DFT results

Crystal & Symmetry & System & Theory & ZPL position for electron capture by a center of charge +2 [eV] & Lattice relaxation energy for electron capture by the +2 charge state [eV] & Average phonon energy ⟨ħω⟩ for electron trapping at a defect of charge +2 [meV] & Lower bound on the Huang–Rhys factor S for electron capture in charge state +2 & Classical CC-diagram barrier to nonradiative electron trapping by a defect of charge +2 [eV] & Luminescence band maximum for radiative capture of an electron by the defect with charge +2 [eV] \\
\hline
ZnTe & F-43m & Hf on Zn's site & DD-RSH-CAM & 1.65 & 0.16 & 20 & 8.1 & 3.38 & 1.49 \\